Simulation summary

Q: What does PBEsol give for CdAs₂ (I4₁22) (at p = 4.5 GPa)?
A: The bulk modulus is 66 GPa.